Within SG4, a Sc-for-Nb substitution in Zr₃NbCu₂ (P4/mmm) (1 out of 4) is found to have a substitution energy E_sub of 0.0 eV. a NbMoGe₄(1 0 0) slab (C2/m) (t_film = 12.5 Å) was studied in SCAN+rVV10, where its density of states N(E) averaged over approximately EF ± 0.2 eV equals 0.528 states/eV per atom. A neutral La monovacancy (14-fold site) in La₅Zn₂Sn (I4/mcm) (simulation box of 32 atoms) was studied in r2SCAN meta-GGA, where its mean outward relaxation of the nearest neighbours around the defect equals -0.021 Å and its largest host-atom relaxation distance equals 0.387 Å. Within DFT (PBEsol), Mo₄Cr₉ (R3̄m) is found to have a density of states N(E) averaged over approximately EF ± 0.4 eV of 1.187 states/eV per atom. Within r2SCAN meta-GGA, a Zn-for-Pt substitution (site 1 of 3) in Ba₂Pt₄Ga₃Sb (C222) (1 out of 12) is found to have a density of states N(E) averaged over approximately EF ± 0.4 eV of 0.389 states/eV per atom. Within SevenNet-l3i5 (machine-learned potential), a BaPtTeO₆(112̄0) slab (P312) (t_film = 7.9 Å) (remark: doubtful: the cells may differ in a second way, such as a distortion that only some of them made, so their differences needn't come from the stated change) is found to have a surface energy σ of 0.9 J m⁻². a RhCoPt₂(112̄0) slab (R3̄m) (t_film = 6.7 Å) was studied in r2SCAN meta-GGA, where its density of states N(E) averaged over approximately EF ± 0.2 eV equals 0.897 states/eV per atom, its near-EF spin polarization equals -33.64 % and its maximum site-projected spin moment equals 2.257 μ_B. Within DFT-LDA, the (11-20) surface of CaZnPH (R-3m) (8.0 Å film) is found to have an EA of 2.8 eV. Within HSE06 hybrid DFT, CaSiSeO₆ (P312) is found to have an average volume per atom of 11 Å³/atom. A Hf-for-Ta substitution (8-fold site) in Ta₄Al₃ (P6/mmm) (1 out of 16) was studied in HSE06 hybrid DFT, where its substitution energy E_sub equals 0.0 eV. a Ni3Ti-type ZrPt₃(0001) slab (t_film = 11.5 Å) was studied in DFT (PBEsol), where its work function Φ equals 5.1 eV. Within DFT (PBEsol), a neutral Zn vacancy (next to 4 Zn and 4 Zr) in ZrAuZn2 (F-43m) (32-atom cell) is found to have a density of states N(E) averaged over approximately EF ± 0.4 eV of 0.301 states/eV per atom. The (110) surface of LiNbIrAl (F-43m) (6.5 Å film) was studied in HSE06 hybrid DFT (remark: doubtful), where its work function Φ equals 3.7 eV. Within DFT (PBEsol), a Rh₂CoAl(112̄0) slab (P3m1) (t_film = 6.7 Å) is found to have a total magnetic moment per atom of 0.4 μB per atom. Within r2SCAN+rVV10, an As-for-Te substitution (site 1 of 4) in TaMoSe₂Te₂ (P3m1) (1 out of 12) is found to have a density of states N(E) averaged over approximately EF ± 0.4 eV of 0.458 states/eV per atom and a near-EF spin polarization of -10.26 %. Within r2SCAN meta-GGA, the (100) surface of Cu2ZnAl2 (Pmmn) (4.1 Å film) (remark: doubtful) is found to have a density of states N(E) averaged over approximately EF ± 0.2 eV of 0.430 states/eV per atom. Within HSE06 hybrid DFT, a CaMnIrGe₂(1 0 0) slab (I4̄m2) (t_film = 8.0 Å) is found to have a calculated VBM–CBM gap of 0.0 eV. Within optB88-vdW, Pb substituting for Zr (14-fold site) in Zr3AlN (Cmcm) (8.33% Pb) is found to have a density of states N(E) averaged over approximately EF ± 0.4 eV of 0.591 states/eV per atom. BaBi₃ (Pm3̄m) was studied in PET-OMAD-S (machine-learned potential), where its heat of formation equals -0.5 eV atom⁻¹. Within r2SCAN meta-GGA, a Mg-for-Bi substitution in CaBi₂O₄ (C2/m) (1 out of 8) is found to have a length of lattice vector a of 11.23 Å, a unit cell dimension b of 3.505 Å, a c-axis lattice parameter of 6.452 Å, an average bond length at the dopant site (3 nearest neighbors) of 2.032 Å and a relative change in volume per atom of -2.417 %. an IrPTe(0 0 1) slab (Pbca) (t_film = 6.1 Å) was studied in r2SCAN meta-GGA, where its calculated VBM–CBM gap equals 1.0 eV. La₄Hf₃ (I4/mmm) was studied in r2SCAN meta-GGA, where its average volume per atom equals 30 Å³/atom. RaCoO₆At (P312) was studied in DFT-LDA (remark: doubtful: it includes the strain energy of another functional's geometry), where its heat of formation equals -1.5 eV atom⁻¹. InB₄Sb₅ (Cm) was studied in OFR2, where its density of states N(E) averaged over approximately EF ± 0.4 eV equals 0.137 states/eV per atom. Within DFT-LDA, a ScTiCo₂(1 1 0) slab (Fm3̄m) (t_film = 4.3 Å) (remark: doubtful: it includes the strain energy of another functional's geometry) is found to have a surface energy σ of 2.0 J m⁻². Within DFT-LDA, an InGa₂B₂Sb₅(112̄0) slab (R3m) (t_film = 6.1 Å) is found to have a density of states N(E) averaged over approximately EF ± 0.2 eV of 0.159 states/eV per atom. A neutral Co interstitial in MgCo (Fd-3m) (24-atom cell) was studied in HSE12s, where its density of states N(E) averaged over approximately EF ± 0.4 eV equals 0.351 states/eV per atom, its near-EF spin polarization equals -26.08 %, its net spin magnetisation per cell equals 27.15 μ_B and its maximum site-projected spin moment equals 2.395 μ_B. Within r2SCAN+SOC, a Bi-for-Sb substitution (site 3 of 4) in ordered In₀.₆Al₀.₄As₀.₂Sb₀.₈ (C2) (1 out of 12) (remark: doubtful: it includes the strain energy of another functional's geometry) is found to have a substitution energy E_sub of 0.6 eV. Within r2SCAN meta-GGA, Ni substituting for Pd in Pd6S (P-31c) (1 in 36) is found to have a length of lattice vector a of 5.070 Å, a c-axis lattice parameter of 9.567 Å, an average distance from the dopant site to its nearest neighbor of 2.075 Å and a relative change in volume per atom of -0.716 %. Within HSE06 hybrid DFT, ordered CaSnSe₁.₅S₀.₅ (I4/mmm) is found to have an average volume per atom of 26 Å³/atom. HfTiPd4 (Cmmm) was studied in BEEF-vdW, where its average volume per atom equals 17 Å³/atom. Within r2SCAN meta-GGA, a neutral As monovacancy (site 5 of 5) in ordered InP₀.₃₇₅As₀.₆₂₅ (R3m) (simulation box of 48 atoms) is found to have a mean outward relaxation of the nearest neighbours around the defect of -0.344 Å and a largest host-atom relaxation distance of 0.380 Å.